First-principles data

Within DFT (PBEsol), a substitutional Ga impurity at the Mg site (Ga<sub>Mg</sub>) in MgGeAs<sub>2</sub> (I-42d, No. 122) (1 in 8) is found to have an energy of substitution of 0.96 eV.
A substitutional vanadium impurity at the Ta site in TaPdCu<sub>4</sub> (F-43m, No. 216) (1 in 4) was studied in r2SCAN meta-GGA, where its a equals 6.743 Å, its mean dopant–neighbour distance over the 16 closest atoms equals 2.834 Å and its ΔV/V (per-atom volumes) equals -0.121 %.
Within r2SCAN meta-GGA, neutral vanadium on the Hf site in Hf<sub>2</sub>V<sub>3</sub>Rh (R-3m, No. 166) (24-atom cell) is found to have an average outward relaxation of the first-neighbor shell around the defect of -0.029 Å and a largest host-atom relaxation distance of 0.045 Å.
Within SevenNet-0 (machine-learned potential), Y9Al3SO2 (P-3m1) is found to have an arithmetic mean of the Voigt and Reuss shear moduli of 29.67 GPa, an aggregate Young's modulus Y (VRH) of 78.34 GPa, a highest Gamma-point phonon wavenumber of the calculated cell of 383.8 cm-1, a ΔH<sub>mix</sub> relative to Y<sub>3</sub>AlO (Pm-3m) and Y<sub>3</sub>AlS (Pm-3m) of 3.157 meV atom⁻¹, an isotropic Poisson ratio (VRH) of 0.320 and a longitudinal wave speed c<sub>L</sub> in a polycrystal of 5.012 km s⁻¹.
MgAl<sub>2</sub>Se<sub>2</sub>S<sub>2</sub> (C2, No. 5) was studied in AM05, where its volume per atom equals 23.8 A^3/atom.
Within r²SCAN+D3(BJ), an isolated sheet of SiSe (Cmc2<sub>1</sub>, No. 36) (3 layers) is found to have an average electron effective mass of 0.31 mₑ.
the (10-10) BaTlSb surface (P6<sub>3</sub>mc, No. 186) (12.6 Å film) was studied in HSE06 hybrid DFT, where its calculated E<sub>g</sub> equals 0.63 eV.
An isolated sheet of SrTl<sub>2</sub>O<sub>2</sub> (R-3m, No. 166) (2 layers) was studied in HSE06+D3, where its mean nearest-neighbour distance equals 2.546 Å, its thickness t measured between outermost atomic centres equals 15.22 Å and its average interlayer distance d equals 9.284 Å.
Within r2SCAN meta-GGA, the (0001) NiSe surface (P6<sub>3</sub>/m, No. 176) (7.5 Å film) is found to have a mean nearest-neighbour distance of 2.245 Å, a distance between the top and bottom atomic planes of the slab of 5.755 Å and a shortest interatomic distance d<sub>min</sub> of 2.232 Å.
Within WC, the (001) surface of Nb3Ga2C (P4132) (8.8 Å film) (remark: doubtful: it includes the strain energy of another functional's geometry) is found to have an E<sub>surf</sub> of 2.69 J m⁻².
the (10-10) Y<sub>6</sub>PdBi<sub>2</sub> surface (P-62m, No. 189) (14.5 Å film) was studied in PET-MAD-S 1.6 (machine-learned potential), where its E<sub>surf</sub> equals 0.91 J m⁻².
the (10-10) MgZn<sub>2</sub>F<sub>6</sub> surface (P-31m, No. 162) (8.8 Å film) was studied in SevenNet-0 (machine-learned potential), where its E<sub>surf</sub> equals 0.64 J m⁻².
the (100) Co<sub>2</sub>PtNi<sub>3</sub>Al<sub>6</sub> surface (P2/m, No. 10) (18.3 Å film) was studied in r²SCAN+rVV10, where its work function equals 4.81 eV.
Within DFT (PBEsol), the (010) surface of SrMgH4 (Cmc21) (6.6 Å film) is found to have an E<sub>surf</sub> of 0.35 J m⁻².
Within HSE12, Ag2HgGeO2Te2 (C2) is found to have a calculated E<sub>g</sub> of 0.83 eV.
Within r²SCAN-L, Sn<sub>3</sub>GeSi<sub>10</sub> (Cm, No. 8) is found to have a mean density of states in a window of roughly ±0.4 eV centred on E<sub>F</sub> of 0.082 states/eV per atom.